Computed values

crystal	system	theory	remark	result
GaSb(110) clean surface	reaction P (adatom) + Sb (top layer) → P (top layer) + Sb (adatom) (an adatom's exchange into the top layer), surface supercell of 1.58 nm²	transition-state theory on rev-vdW-DF2//r2SCAN+rVV10	not checked against measurements; a lower path may exist	log10 of the rate constant in s⁻¹ at 400 °C 8.3; log10 of the rate constant in s⁻¹ at 550 °C 9.1; log10 of the rate constant in s⁻¹ at 700 °C 9.6
β-Si$_{3}$N$_{4}$(0001) with a NH$_{2}$ coverage of 6.0 nm⁻² and a NH coverage of 6.0 nm⁻²	etch step (*N)2(*NH)Si(NH2) + HF(g) + NH3(g) → (*N)(*NH)SiF(NH2) + *NH + NH3(g) (HF breaking the Si-N back bond (to *N), with NH3 as the proton's relay), cell area 1.50 nm²	transition-state theory on r2SCAN+rVV10	this method missed its lab check on barriers	log10 k$_{ads}$→TS (s⁻¹) at 25 °C, adsorbed state as reactant -17.0; log10 k$_{ads}$→TS (s⁻¹) at 250 °C, adsorbed state as reactant -4.5; log10 k$_{ads}$→TS (s⁻¹) at 600 °C, adsorbed state as reactant 2.2